Simulation summary

PBEsol+SOC run on UTcC2 [Pnma], (001) surface, 5.5 Å film finished: density of states within about 0.2 eV of the Fermi level = 1.567 states/eV per atom
PBEsol run on YMg6Ca2 [P6/mmm] (remark: doubtful) finished: density of states within about 0.2 eV of the Fermi level = 0.843 states/eV per atom
PBEsol run on CrMnAl [I4mm], (100) surface, 4.2 Å film (remark: doubtful: the cell's symmetry or starting geometry may have kept it from a lower structure) finished: density of states within about 0.2 eV of the Fermi level = 0.843 states/eV per atom, spin polarisation near the Fermi level = -19.06 %, largest spin moment on one atom = 2.765 μB
r2SCAN run on Ti4AlSiN2 [P-6m2], (11-20) surface, 5.9 Å film finished: density of states within about 0.2 eV of the Fermi level = 0.543 states/eV per atom
HISS run on Y5NiAu4 [P4/mmm], (110) surface, 9.9 Å film finished: density of states within about 0.2 eV of the Fermi level = 0.677 states/eV per atom
LDA run on CuV5(010) [Cmmm], 18.0 Å thick finished: density of states within about 0.2 eV of the Fermi level = 1.437 states/eV per atom
HSEsol+SOC run on Al6Au2Pd(001) [Immm], 12.6 Å thick finished: density of states within about 0.2 eV of the Fermi level = 0.324 states/eV per atom
PBEsol run on Sc6Zn5Sn, (010) film, about 7 Å thick ({110} on the underlying cubic axes), with Zr for the outermost Sc finished: density of states within about 0.2 eV of the Fermi level = 1.271 states/eV per atom